Computed values

monoclinic Zr2TiSSe5 (Cm), pressurized to 0.5 GPa by HSE06+D3(BJ) → mean atomic volume 22.1 Å³/atom
CoAlRuCu (I4/mmm) by PBEsol → bulk modulus K 195 GPa